Crystal	Space group	Case	Theory	Remark	Result
the third transition state in the aqueous cleavage of the Si-O bond of Si(OSiH3)F2-OSiH3 (a cluster model of SiO2) by F⁻ with NH4⁺	-	3 further explicit waters, etchant at 1 mol/L, its parts already together, associative path; at this point: 3 H transfers	B3LYP-D4/C-PCM	-	distance between the central Si and the leaving O 1.766 Å; magnitude of the imaginary wavenumber 634 1/cm
amorphous InGaZnO4 with 6.9 OH per nm²	-	Cl atom (bonded to Al, and to Ga of the surface) of intact adsorbed AlCl3, coverage 0.86 per nm²	HSE06 ΔSCF on r2SCAN+rVV10 geometries	not checked against measurements; one small patch, and a learned potential made the glass; the surface is metastable, as it has a lower form; a bond of the surface opens	EB(Cl 2p3/2) − EB(Cl 2p3/2, Cl bonded to Al in AlCl3 gas) -2.37 eV
polar o-phase of Hf0.5Zr0.5O2 (Pca2₁)	-	(111) epitaxial film, biaxial strain of -1%, alloy modelled by one Hf16Zr16O64 SQS, spatially uniform switching where the spacer layers turn polar and the polar layers turn into spacers	PBEsol	the same calculation in r2SCAN+rVV10 missed its lab check; real films switch at far lower fields	homogeneous-switching coercive field from the path's steepest slope, forward 14.0 MV/cm; intrinsic switching field from the maximum slope of the energy path, backward 13.4 MV/cm
Si–O bond cleavage in the silicon oxynitride cluster model Si(OSiH3)2(NH2)-OSiH3 by HF2⁻ in aqueous solution	-	1 M etchant, 3 more waters treated explicitly, associative channel, distinct from the lowest-lying path found	LC-ωPBE-D3(BJ)/SMD//B3LYP-D4	this method missed its lab check	Gibbs free energy barrier at 25 °C (largest rise from the reactants or any preceding minimum) 73.4 kJ/mol
Cu(111) (clean surface)	-	reaction RuCp2 → C10H9Ru* + H* (by C-H scission; RuCp2 = bis(cyclopentadienyl)ruthenium) at a full inhibitor layer of ethanol (bound by EtOH → C2H5O* + ½ H2; 4.7 per nm²), 1.48 nm² surface unit cell, gas-phase pressure of 10 Pa	transition-state theory on optB88-vdW//r2SCAN+rVV10	not checked against measurements; an unconfirmed saddle; assumes that the H is carried off; the inhibitors move aside, over an unknown barrier; with estimated vibrations	log10 of the site-normalised net rate (s⁻¹) at 150 °C, parallel reactions not considered -12.5; log10 of the site-normalised net rate (s⁻¹) at 250 °C, parallel reactions not considered -10.1; log10 of the site-normalised net rate (s⁻¹) at 350 °C, parallel reactions not considered -8.4
(111)-oriented silicon in which every top surface atom carries one H atom	-	etch step (*Si)Si(OH)3 + HCl(g) → *SiH + SiCl(OH)3(g) (HCl breaking the last Si-Si back bond), 1.15 nm² supercell	rev-vdW-DF2//r2SCAN+rVV10	r2SCAN+rVV10 missed its lab check on barriers	activation energy from the adsorbed state 1.21 eV; TS energy relative to isolated reactants 0.84 eV; reverse barrier from the adsorbed products 1.76 eV
Ru(0001) (clean surface)	-	reaction Ru(chd)(CO)3 → Ru(chd)(CO)2* + CO* (Ru(chd)(CO)3 = tricarbonyl(1,3-cyclohexadiene)ruthenium) at a full inhibitor layer of pyridine (bound by pyridine → pyridine*; 2.5 per nm²), less one molecule per cell,, 1.57 nm² surface unit cell	rev-vdW-DF2//r2SCAN+rVV10	not checked against measurements; from a constrained structure, not a true saddle; other bonds change too	ETS relative to the separated reactants -3.44 eV; inhibitor-induced shift in transition-state energy (inhibited minus uninhibited surface, each at its best site) -0.01 eV
beta-Si3N4	P63/m	P on Si's site next to a vacancy of N, charge +1, spin 1/2, on the N site with 3 Si at a mean 1.74 Å, about C1 symmetry, nucleus: Si with 4 N at 1.73 Å, 5.89 Å from the atom with the most spin	r2SCAN on HSE06 geometries	this charge is never the stable one	Voronoi atomic spin population ρ 0.008 electrons
a-SiCN:H with 21 at.% H (modeled as Si46N32C26H28)	-	reaction Si-C + H2O → Si-OH + H-C of one molecule with one Si-C bond, averaged over 3 representative bonds	r2SCAN on r2SCAN+rVV10 geometries	barely checked against measurements; the glass is a bond-switching model; this glass's gap and easiest reactions may be those of defects; probably about 0.2 eV too low, to judge by coupled cluster on molecules; many such bonds gave no path; at some sites it includes the molecule's move from another atom, where it may react more easily	energy barrier relative to the most stable pre-reaction complex at the bond 1.43 eV
α-cristobalite SiO2(101) with 4.9 single silanols per nm²	-	etch step (*O)3Si(CH3) + HF(g) → (*O)2SiF(CH3) + *OH (HF breaking the Si-O back bond), 1.63 nm² cell	transition-state theory on RPBE//r2SCAN+rVV10	r2SCAN+rVV10 missed its lab check on barriers	log₁₀ of the barrier-crossing rate (s⁻¹ per free site) from the gas phase at 25 °C and 1 Torr -20.6; log₁₀ of the barrier-crossing rate (s⁻¹ per free site) from the gas phase at 250 °C and 1 Torr -10.8; log₁₀ of the barrier-crossing rate (s⁻¹ per free site) from the gas phase at 600 °C and 1 Torr -5.5; log base 10 of the per-second reaction rate constant of the adsorbed species at 25 °C -15.1; log base 10 of the per-second reaction rate constant of the adsorbed species at 250 °C -3.4; log base 10 of the per-second reaction rate constant of the adsorbed species at 600 °C 2.9
cassiterite (SnO2)	-	Sn vacancy (V_Sn), charge -3, spin 1/2, about C1 symmetry, nucleus: Sn with 6 O at 2.04 to 2.08 Å, 3.97 Å from the atom with the most spin	PBEsol on HSE06 geometries	the isotropic part lacks core polarization	isotropic ¹¹⁹Sn hyperfine coupling constant A_iso 38.4 MHz; anisotropic ¹¹⁹Sn hyperfine coupling constant b (A∥ = a + 2b) -0.46 MHz
m-HfO2	-	H-Al pair (H_i–Al_Hf), spin-polarized, total moment 1 μB at charge state +1 and 0 μB at charge state 0	DD-r2SCAN	the same atoms are lower as another defect; such values missed their lab check	vertical PL energy, conduction band electron captured by the defect at q = +1 4.28 eV